With PET-OMat-S (machine-learned potential), we obtain for Cd3HgSTe3 (P3m1) a mean atomic volume of 33.8 A^3/atom.